First-principles data

Au₂Cu₅ (C2/m), (100) slab, d_slab = 4.4 Å | DFT (PBEsol) | workfunction 4.96 eV
BaCu₂As₂ (I4/mmm), (101) slab, d_slab = 11.8 Å | PBE+D3(BJ) | workfunction 4.38 eV
B20 osmium monosilicide, (001) slab, d_slab = 9.6 Å | DFT (PBE) | workfunction 4.86 eV
rhombohedral Sb (R-3m), (0001) surface, 14.7 Å film | DFT-LDA | workfunction 4.36 eV [expt.: Sb (R-3m): work function 4.5 eV]